First-principles data

Calculations on a C atom (in C7H5O2Ru; bonded to H, 2 C and Ru; one of 5 alike) of the adsorbed product of the step O-H* + RuCpEt(CO)2 → O-Ru(C5H5)(CO)2* + C2H6 on (101)-oriented α-cristobalite SiO2 with a single-silanol surface concentration of 4.9 × 10¹⁴ cm⁻² (0.61 nm⁻² coverage) with r2SCAN on r2SCAN+rVV10 geometries (remark: the product may have lower forms) yield a Bader charge on C in the ground state of -0.11 e, a Bader charge of C with the core hole (hole charge included) of -1.21 e, a Bader electron gain ΔN of the adsorbate in response to core ionization (overestimates the transferred charge) of 0.14 and a range of initial-state C 1s core-level shifts among like atoms (max − min) of 0.46 eV.
Calculations on a C atom (in C7H10Pt; bonded to 3 H and C) of reacted Pt(MeCp)Me3 (split into C7H10Pt (on Co) and 2 × CH3 (on Co)) on pristine cobalt (0001) substrate (1.19 nm⁻² coverage) with r2SCAN on r2SCAN+rVV10 geometries (remark: other products may be lower) yield a Bader charge on C in the ground state of 0.05 e.
With r2SCAN on r2SCAN+rVV10 geometries, we obtain for a C atom (in C5H7O; bonded to 3 H and C; one of 2 alike) of reacted acetylacetone (enol) (split into C5H7O (on Ta) and OH (on Ta)) on TaN(100) (cubic, clean, distorted) (0.65 nm⁻² coverage) (remark: the thin slab distorts; the surface is metastable, as it has a lower form; other products may be lower) a Bader charge on C in the ground state of -0.08 e, a Bader charge of C with the core hole (hole charge included) of -1.11 e, a Bader electron gain ΔN of the adsorbate in response to core ionization (overestimates the transferred charge) of 0.70 and a range of initial-state C 1s core-level shifts among like atoms (max − min) of 0.10 eV.
With r2SCAN on r2SCAN+rVV10 geometries, we obtain for a C atom (in C6H18HfN3; bonded to 3 H and N; one of 6 alike) of the adsorbed product of the step O-H* + Hf(NMe2)4 → O-Hf(NMe2)3* + HNMe2 on a-HfO2 with OH coverage of 6.7 nm⁻² (0.84 nm⁻² coverage) (remark: one small patch, and a learned potential made the glass; the product may have lower forms) a Bader charge on C in the ground state of 0.39 e, a Bader charge of C with the core hole (hole charge included) of -0.74 e, a Bader electron gain ΔN of the adsorbate in response to core ionization (overestimates the transferred charge) of 0.15 and a range of initial-state C 1s core-level shifts among like atoms (max − min) of 0.36 eV.